* MgCp2 adsorbed on bare monoclinic HfO2(001), molecular adsorption, coverage 0.95 nm⁻²: r2SCAN+rVV10 (remark: partly dissociated, with a bond stretched by over 18%; the surface is metastable, as it has a lower form; a bond of the surface opens) shortest interfacial C-Hf bond, adsorbate C to substrate Hf 2.42 Å, shortest interfacial Mg-O bond, adsorbate Mg to substrate O 2.00 Å, largest-magnitude change in Mg-C bond length on adsorption (signed) 1.486 Å, maximum change in C–C bond length upon adsorption -0.035 Å, largest-magnitude change in C-H bond length on adsorption (signed) 0.017 Å
* monoclinic InGaZnO4 in P2/m, Si_Ga–Zn_Ga complex, ordered cations, spin moment of 1 μB in the +1 charge state and 0 μB in the 0 charge state: r2SCAN (remark: one charge would lose its carrier to a band; from an extrapolated curve; such values missed their lab check) E_rel (q = +1, from the q = 0 geometry) 0.37 eV, Huang-Rhys parameter for charge state +1, from the relaxed geometry of charge state 0 7.1
* Co monomer on Cu(111) with a quarter of the first-layer atoms replaced by Sb: r2SCAN+rVV10 (remark: the added element's arrangement is assumed) distance to the closest Cu atom at the transition state for the easiest surface hop 2.26 Å, adatom z coordinate at the saddle point of the easiest hop, with the clean surface's topmost atom at z = 0 1.25 Å, Bader charge at the transition state of the lowest-barrier hop 0.30 e, adatom spin moment magnitude (Hirshfeld) at the lowest-barrier hopping saddle point 2.06 μB
* Zr-doped MgZnO2 (Pmc2₁) with 3.12% of the Mg sites replaced by Zr (6.6×10²⁰ cm⁻³), ordered alloy supercell, periodic charge-neutral doping, pristine r2SCAN lattice constants, SOC not included: LAK on r2SCAN geometries (remark: the same calculation in HSE06 missed its lab check) calculated Δ(EC − EV) of the pristine host with the same density n of jellium-compensated electrons -0.011 eV, blue shift of the absorption edge of the undoped host at the same electron concentration in jellium 1.085 eV, electron optical mass in the jellium-doped pure host at equal carrier density 0.504 m0, bare plasma frequency ωp of the dopant-free host with equally many electrons in jellium 1.90 eV
* amorphous In-Ga-Zn-O (In:Ga:Zn = 1:3:6), O atom (bonded to 2 Ga and 1 Zn; 3.67 Å from the defect) at interstitial H (charge -1; as a hydroxyl; nearest metals Zn at 2.3 Å, Zn at 2.4 Å, Ga at 2.6 Å, Zn at 2.6 Å and In at 3.0 Å): LAK on r2SCAN geometries (remark: such values missed their lab check; a learned potential made the glass; metals trap two of the electrons, and in HSE06 such forms are almost never as stable as charge +1; includes a lasting rearrangement of the glass) NQCC C_Q for ¹⁷O 4.82 MHz
* GaN, B_Ga–Ca_Ga complex, net spin moment: 1 μB for charge 0, 0 μB for charge -1: r2SCAN offset ΔQ of the potential energy curve minima for charge states 0 and -1 2.05 amu^½ Å, largest atomic displacement between the 0 and -1 charge states 0.23 Å
* H2O adsorbed on Mo(110) precovered with 1.8 CH2CHCHCH2 per nm², 1.12 nm² cell: r2SCAN+rVV10//rev-vdW-DF2 (remark: the same calculation in rev-vdW-DF2 missed its lab check on clean surfaces; the layer has a lower arrangement that the search missed) adsorption energy E_ads (negative = bound) -0.73 eV, change in adsorption energy relative to the clean surface (positive = weaker binding) 0.07 eV
* amorphous In-Zn oxide (In:Zn = 2:1), O atom (bonded to 1 In and 3 Zn at 1.95 to 2.19 Å), defect-free, quenched sample 4: LAK on r2SCAN geometries (remark: such values missed their lab check; a learned potential made the glass) NQCC C_Q for ¹⁷O 3.14 MHz
* hydroxyl-covered monoclinic ZrO2(-111) with a bridging OH density of 4.5 × 10¹⁴ cm⁻², surface Zr atom (bonded to 6 O, and to N of the adsorbate; 1.4 Å below the adsorbate-free surface's top heavy atom; one of 2 alike) beside intact adsorbed Zr(NEtMe)4, surface coverage 0.75 nm⁻²: HSE06 ΔSCF on r2SCAN+rVV10 geometries (remark: its lab check passed, but had no case like this; its calibration, in a metal, may not carry over; a bond of the surface opens; less sure for a transition metal in a compound) EB(Zr 3d5/2) (adsorbate-free surface E_vac = 0, calibrated to one experimental line) 186.05 eV
* ZnSe, N_Se–H_i complex, lowest formation energy configuration for each q: DD-r2SCAN (remark: not checked against measurements) relaxation volume of the defect with charge 0 -11.4 Å3, slope of the defect formation energy versus biaxial strain in the (001) plane (tensile positive) for charge state 0 39 meV/%, strain sensitivity of the defect formation energy under [110] uniaxial tensile stress, signed minimum over orientations (q = 0) 1 meV/%, dE_f/dε for uniaxial stress ∥ [110] (ε > 0 in tension, q = 0, max. over orientations) 39 meV/%
* clean β-Ga2O3(010) surface, surface Ga atom (bonded to 3 O, and to O of the adsorbate; 0.2 Å below the adsorbate-free surface's top heavy atom) beside reacted MoO2Cl2 (split into ClMoO2 (on Ga and O) and Cl (on Ga)), surface coverage 0.73 nm⁻²: r2SCAN+rVV10 (remark: the surface is metastable, as it has a lower form; other products may be lower) smallest bonded Ga–O distance 1.76 Å, largest bonded Ga–O distance 1.92 Å, Ga–O(ads) bond length 1.90 Å
* the aqueous cleavage of the Ge-Si bond of GeH2(SiH3)-SiH3 (a cluster model of SiGe) by HF, 6 further explicit waters, etchant at 1 mol/L, direct path with no adduct: PBE0-D3(BJ)/SMD//B3LYP-D4 (remark: this method missed its lab check; ωB97M-V's barriers for Ge and SiGe are far above those from measured etch rates) ΔG‡(25 °C, largest rise from reactants or any earlier minimum) 170.9 kJ mol⁻¹, decadic logarithm of the Eyring–Polanyi rate per bond in s⁻¹ at 25 °C with etchant at 1 mol dm⁻³ -17.1
* oxygen vacancy in 2:1:1 amorphous In-Ga-Zn oxide (In:Ga:Zn cation ratio): HISS (remark: a learned potential made the glass; not checked against measurements) std. dev. over sites of the lowest single-hop barrier for the vacancy to move, charge +2 0.26 eV
* amorphous In-Ga-Zn-O (In:Ga:Zn = 2:1:3), O atom (bonded to 1 In, 1 Ga and 1 Zn; 2.93 Å from the defect) at interstitial H (charge -1; as H on metal; nearest metals Zn at 1.6 Å, Zn at 1.7 Å, Ga at 2.5 Å, Zn at 2.5 Å and Ga at 3.0 Å): LAK on r2SCAN geometries (remark: such values missed their lab check; a learned potential made the glass; usually not the lowest form at this charge) NQCC C_Q for ¹⁷O -5.77 MHz
* GaP, S_P–Va_Ga complex, lowest formation energy configuration for each q: DD-r2SCAN (remark: not checked against measurements) (-2/-1) double acceptor level above the valence band 0.90 eV, pressure coefficient of the (-1/-2) transition level relative to the valence band maximum -11 meV/GPa, pressure coefficient of EC − ε(-1/-2) -7 meV/GPa
* Pt(CH3)2(CO)2* → Pt(CH2)(CH3)(CO)2* + H* elementary reaction on Si-terminated PtSi ((011) facet, axes b < a < c) with an Pt precoverage of 17.7 per nm², surface cell area 1.58 nm²: RPBE//rev-vdW-DF2 (remark: the surface itself rearranges; only an estimate, as no saddle converged) TS energy vs. gas-phase reactant -0.19 eV
* protolytic ligand substitution of Ga(CH3)3(g) with CH3C(O)OH(g) that produces Ga(CH3C(O)O)(CH3)2(g) and releases CH4(g): ωB97X-D3(BJ) bond length r(Ga–C) (reactant 1, reacting bond) 1.97 Å, MBO of the reacting Ga–C bond in reactant 1 1.03, atomic charge of Ga in the first reactant from Hirshfeld population analysis 0.52 e, R_H–O (reacting bond in reactant 2) 0.97 Å, H–O Mayer bond order in the second reactant (reacting bond) 0.95
* rutile SnO2, F_O–Ga_Sn complex, charge +1, spin 1/2, about Cs symmetry, nucleus: Sn with 6 O at 2.01 to 2.20 Å, 2.2 Å from the atom with the most spin: PBEsol on HSE06 geometries spin-up minus spin-down electron count in the atom's Voronoi cell -0.005 electrons
* θ-TaN(0001), with a full layer of NH in the places of the next N, reaction N-Ta(NtBu)(NEt2)2* + H → N-Ta(NtBu)(NEt2)* + HNEt2 (ligand's removal by a hydrogen atom; following N-H* + Ta(NtBu)(NEt2)3 → N-Ta(NtBu)(NEt2)2* + HNEt2; the grafted Ta is bonded to one N of the surface), 0.89 nm² surface cell: r2SCAN+rVV10 (remark: its electronic state is in doubt) zero-point vibrational contribution to the energy of the activated complex, relative to the separated reactants 0.15 eV, ΔZPE_ads before reaction 0.20 eV, ZPE contribution to the overall reaction energy, with reactants and products both at infinite separation 0.30 eV
* Si2N2O, recoiling Si atom, sinoite structure, axes c < b < a, bonded to 3 N and 1 O, 200-atom cell at 0 K, kicked along [-0.25 0.69 1], 46° from pointing at a bonded neighbour, on a line that passes 0.5 Å from the O atom 3.3 Å ahead: r2SCAN molecular dynamics maximum excursion d_max of the primary knock-on atom (PKA) following a recoil of 11.9 eV 1.60 Å, maximum excursion d_max of the primary knock-on atom (PKA) following a recoil of 14.3 eV 1.72 Å, maximum excursion d_max of the primary knock-on atom (PKA) following a recoil of 17.2 eV 1.84 Å, maximum excursion d_max of the primary knock-on atom (PKA) following a recoil of 20.6 eV 2.04 Å, maximum excursion d_max of the primary knock-on atom (PKA) following a recoil of 24.8 eV 2.37 Å, maximum excursion d_max of the primary knock-on atom (PKA) following a recoil of 29.7 eV 2.62 Å
* a single Pd adatom at a close-packed step of Pd(100): r2SCAN+rVV10 (remark: this method missed its lab check on metal adatoms; the slab's magnetism may be an artefact) E_ads at the step foot (vs. free atom, negative = bound) -4.105 eV
* Si3N4-covered Si(111), N vacancy (charge +1; 3.6 Å into the amorphous Si3N4 from the interface; nearest its centre are Si at 1.2 Å, Si at 1.4 Å and N at 2.1 Å) in a stack: PBEsol on HSE06 geometries (remark: atoms' shifts narrowly missed their lab check; one small model of the interface; atoms move off their sites) defect-induced initial-state Si 2p core-level shift for one atom 1.2 Å from the defect center 0.39 eV, defect-induced initial-state Si 2p core-level shift for one atom 1.4 Å from the defect center 0.36 eV, defect-induced initial-state N 1s core-level shift for one atom 2.1 Å from the defect center -0.01 eV, defect-induced initial-state N 1s core-level shift for one atom 2.5 Å from the defect center 0.30 eV, initial-state N 1s core-electron binding energy shift (ΔCEBE) induced by the defect on one atom lying 2.6 Å from its centre, the 3rd of 3 classes at that radius from highest to lowest value -0.56 eV, defect-induced ΔEB(N 1s) (initial state, one atom 2.6 Å from the defect center, 2nd highest of 3 distinct values there) -0.01 eV
* corundum (Al2O3), Mg_Al–N_O complex, charge +3, spin 1/2, about C1 symmetry, nucleus: Al with 6 O at 1.84 to 1.97 Å, 2.73 Å from the atom with the most spin: DD-PBE0 on HSE06 geometries aluminum-27 nuclear quadrupole coupling eQV_zz/h 3.31 MHz, spin-up minus spin-down electron count in the atom's Voronoi cell 0.007 electrons
* amorphous In-Ga-Zn-O (In:Ga:Zn = 2:1:2), O atom (bonded to 2 In and 1 Zn; to 2 In, 1 Ga and 1 Zn without the defect; 3.10 Å from the defect) at interstitial H (charge +1; as a hydroxyl; nearest metals Zn at 2.5 Å, In at 2.7 Å, Zn at 2.7 Å, In at 2.8 Å and In at 3.5 Å): r2SCAN (remark: not checked against measurements; a learned potential made the glass; includes a lasting rearrangement of the glass; without the cell's charged background, about 0.2 eV higher per unit of positive charge; with the core hole its sign may differ) O 1s binding energy shift without final-state effects, relative to the O average in the defect-free film -0.61 eV, initial-state O 1s core-level binding energy shift relative to the same atom in the defect-free structure -0.38 eV